Computed values

molybdenum (110) surface with a half-monolayer (2×1) oxygen overlayer in threefold hollow sites, after adsorption of 7.2 chlorine atoms per square nanometer, reaction 1/2 Cl2(g) → Cl(surface), 1.12 nm² supercell by RPBE//r²SCAN+rVV10 (remark: r2SCAN+rVV10 missed its lab check; a rebuilt layer, which a real surface needn't reach) → cumulative average reaction energy up to this coverage, starting from zero -1.27 eV, mean ΔE_rxn from 3.6 nm⁻² up to this coverage -0.64 eV
bixbyite In2O3(111) slab with 2.3 H adatoms per nm² on its originally bare surface, reaction H(g) → H(surface), 1.78 nm² supercell by r²SCAN+rVV10 (remark: not checked against measurements; electrons probably enter the slab's conduction band, so it's sensitive to the cell and method) → cumulative average reaction energy up to this coverage, starting from zero -2.93 eV
reconstruction of the F-bearing fluorinated (-111) facet of m-HfO2, with 1.5 O removed per nm² and 2 F put in place of each, reaction O(surface) + F2(g) → 2 F(surface) + 1/2 O2(g), 1.31 nm² supercell by RPBE//r²SCAN+rVV10 (remark: not checked against measurements; a rebuilt layer, which a real surface needn't reach) → cumulative average reaction energy up to this coverage, starting from zero -4.25 eV
Si(110), with one H on each top Si atom, after adsorbing 4.8 HF per nm², reaction HF(g) → HF(surface, split or whole), 1.25 nm² cell by rev-vdW-DF2//r²SCAN+rVV10 (remark: r2SCAN+rVV10 missed its lab check on metals; a rebuilt layer, which a real surface needn't reach) → cumulative average reaction energy up to this coverage, starting from zero -1.07 eV, mean ΔE_rxn from 3.2 nm⁻² up to this coverage -1.28 eV